First-principles data

* BaIr6In12 (space group R-3m): r2SCAN absorption cross section per unit volume of a small sphere in water from 400 to 700 nm 18 μm²/μm³, absorption cross section per unit volume of a small sphere in water from 700 to 1350 nm 6.7 μm²/μm³